First-principles data

Task: estimate the B3LYP-D4/C-PCM result for the first TS in the In-N bond-breaking reaction of HF2⁻(aq) with the InN model cluster In(OH)F(H2O)-NHIn(OH)2(H2O) (3 further explicit waters, etchant at 1 mol/L, a path on which the metal first binds the new group; at this point: In-F forms and In-O breaks).
Answer: In–N distance to the leaving group 2.179 Å, magnitude of the imaginary vibrational frequency 99 cm^-1, internuclear distance of the nascent In–F bond 2.554 Å and ∠(incoming group···central atom–leaving group) 81 deg